First-principles data

Ag2ZnSnS4 [I-4]; DFT-LDA; theoretical band gap 0.4 eV
AlBN2 [P3m1, trigonal], +2% biaxial strain in the (0001) plane; HSE06@PBE; theoretical band gap 5.8 eV
HfO4Si [F-43m, cubic]; GW (G0W0@PBE); theoretical band gap 7.0 eV; vs lab value: HfO4Si (amorphous): band gap = 6.0 eV
HfMoN2 [P-3m1, trigonal], P-3m1 order with 8% unlike pairs; SCAN; theoretical band gap 0.0 eV
F6LiNa2Sc [Fm-3m, cubic]; r²SCANh; theoretical band gap 8.1 eV
AlLaSe3 [I-4m2, tetragonal]; r2SCAN meta-GGA; theoretical band gap 0.5 eV
Ru4Ge3Si [R3]; DFT (PBE) (remark: doubtful: the gap is so narrow that the bands may be crossed or inverted); theoretical band gap 0.1 eV
ordered W0.5Mo0.5S0.5Te1.5 [P3m1, trigonal], +2.4% biaxial strain in the (0001) plane; DFT-LDA; theoretical band gap 0.0 eV
Nb2AsP [Pc], -0.75% uniaxial strain along [001]; B3LYP; theoretical band gap 0.0 eV
wurtzite AlSb [P6_3mc, hexagonal], -0.75% uniaxial strain along [0001]; revPBE+D3(BJ); theoretical band gap 1.1 eV; vs lab value: unstrained AlSb (sphalerite, F-43m): band gap = 1.6 eV (298 K)
CSi3 [P3m1, trigonal], +3.6% shear strain between [0001] and [1-100]; DFT (PBE); theoretical band gap 0.0 eV
GaTe, sheet, -0.75% uniaxial strain along a shortest lattice vector; DFT (PBEsol); theoretical band gap 1.5 eV